Calculated properties

PET-OMAD-S (machine-learned potential) predicts that trigonal ordered Cd₀.₅Hg₀.₅Te (P3m1) (+2.4% uniaxial strain along [1-100]) has an energy relative to the unstrained cell of 2.108 meV/atom and a uniaxial stress, positive in tension of 0.847 GPa.

PBE+D3(BJ) gives 1T-SnSe2 (P-3m1) (+2.4% biaxial strain in the (0001) plane) an energy relative to the unstrained cell of 9.160 meV/atom and a mean in-plane stress, positive in tension of 2.345 GPa.

PET-OMat-S (machine-learned potential) gives a two-dimensional structure of Al₂GaInSe₆ (+1.2% biaxial strain in its plane) an energy relative to the unstrained cell of 2.379 meV/atom and a mean in-plane stress, positive in tension of 1.101 N/m.

LDA gives orthorhombic Ca₂CdGeO₅ (Pmm2) (+3% shear strain between [100] and [001]) an energy relative to the unstrained cell of 0.317 meV/atom and a shear stress of 0.185 GPa.

SCAN predicts that ScBi2AlO6 (R3) (+3% biaxial strain in the (0001) plane) has an energy relative to the unstrained cell of 22.15 meV/atom and a mean in-plane stress, positive in tension of 9.418 GPa.

PBE+D3(BJ) gives tetragonal Se₃W (P4/mbm) (+1.5% biaxial strain in the (001) plane) an energy relative to the unstrained cell of 0.761 meV/atom and a mean in-plane stress, positive in tension of 0.266 GPa.

r²SCAN gives monoclinic Ge₂N₈SiSn₃ (Pm) (+0.75% biaxial strain in the (100) plane) an energy relative to the unstrained cell of 1.204 meV/atom and a mean in-plane stress, positive in tension of 2.057 GPa.

rigid-ion Morse (force field) predicts that trigonal ordered Mg₀.₅Zn₀.₅O (P3m1) (+3% uniaxial strain along [0001], other dimensions held) has an energy relative to the unstrained cell of 5.014 meV/atom and a uniaxial stress, positive in tension of 4.587 GPa.

GGA-PBE predicts that tetragonal Al₄Ni₃Pt (P4/mmm) (+1.6% biaxial strain in the (001) plane) (remark: doubtful) has an energy relative to the unstrained cell of 1.649 meV/atom.

r²SCAN gives In4Sb3I3 (P2/m) (-2.25% biaxial strain in the (001) plane) (remark: doubtful: it includes the strain energy of another functional's geometry) an energy relative to the unstrained cell of 16.54 meV/atom.

GGA-PBEsol predicts that rhombohedral O₃Sc₂ (R3̄c) (+2% uniaxial strain along [0001], other dimensions held) has an energy relative to the unstrained cell of 3.265 meV/atom and a uniaxial stress, positive in tension of 4.968 GPa.

GFN1-xTB (tight binding) predicts that monoclinic ordered Si₀.₅Ge₀.₅ (Pm) (-2% uniaxial strain along [001]) has an energy relative to the unstrained cell of 3.073 meV/atom and a uniaxial stress, positive in tension of -2.111 GPa.

MACE-MPA-0+D3(BJ) (machine-learned potential) predicts that orthorhombic AlPS₄ (I222) (+1.6% biaxial strain in the (001) plane) (remark: doubtful: it relaxed to a cell whose proportions differ from the given one's by over 8%) has an energy relative to the unstrained cell of 2.365 meV/atom and a mean in-plane stress, positive in tension of 0.973 GPa.

CHGNet 0.3.0 (machine-learned potential) predicts that trigonal CoCu₂Pd₃Sn₆ (P3̄m1) (-1% uniaxial strain along [0001]) has an energy relative to the unstrained cell of 0.308 meV/atom and a uniaxial stress, positive in tension of -0.530 GPa.

rigid-ion Morse (force field) gives SrCaZr2O6 (I-42m) (+2% uniaxial strain along [001], other dimensions held) an energy relative to the unstrained cell of 7.051 meV/atom and a uniaxial stress, positive in tension of 7.889 GPa.

Tersoff (force field) gives orthorhombic ordered Ge₀.₈Si₀.₂ (Imma) (-2% biaxial strain in the (010) plane) an energy relative to the unstrained cell of 10.54 meV/atom and a mean in-plane stress, positive in tension of -3.945 GPa.

PET-OMat-S (machine-learned potential) gives rhombohedral Ru₇Ti₃W₃ (R3m) (+1.2% biaxial strain in the (0001) plane) an energy relative to the unstrained cell of 4.338 meV/atom and a mean in-plane stress, positive in tension of 3.815 GPa.

PET-OMat-S (machine-learned potential) predicts that Cu (Fm-3m) (+1.6% uniaxial strain along [110]) has an energy relative to the unstrained cell of 1.162 meV/atom and a uniaxial stress, positive in tension of 1.865 GPa.

MACE-MPA-0 (machine-learned potential) gives MgZnSiO4 (I212121) (+1.5% uniaxial strain along [010], other dimensions held) an energy relative to the unstrained cell of 1.045 meV/atom and a uniaxial stress, positive in tension of 1.913 GPa.

GGA-PBEsol gives rhombohedral Al₂GaIn₂N₅ (R3m) (+2.4% biaxial strain in the (0001) plane, other dimensions held) an energy relative to the unstrained cell of 16.58 meV/atom and a mean in-plane stress, positive in tension of 8.514 GPa.

GFN1-xTB (tight binding) predicts that rhombohedral ordered Sn₀.₅Ge₀.₁₂₅Si₀.₃₇₅ (R3m) (+1% biaxial strain in the (0001) plane) has an energy relative to the unstrained cell of 0.801 meV/atom and a mean in-plane stress, positive in tension of 0.590 GPa.

GFN1-xTB (tight binding) predicts that orthorhombic Al₅B₂P₇ (Imm2) (-1.5% biaxial strain in the (001) plane) has an energy relative to the unstrained cell of 3.489 meV/atom and a mean in-plane stress, positive in tension of -2.050 GPa.

LDA predicts that 1T-HfS₂ (P3̄m1) (-3.6% biaxial strain in the (0001) plane, other dimensions held) has an energy relative to the unstrained cell of 33.51 meV/atom and a mean in-plane stress, positive in tension of -7.549 GPa.

PET-OMat-S+D3(BJ) (machine-learned potential) gives HfSnS4 (P3m1) (+2% biaxial strain in the (0001) plane, other dimensions held) an energy relative to the unstrained cell of 9.217 meV/atom and a mean in-plane stress, positive in tension of 3.158 GPa.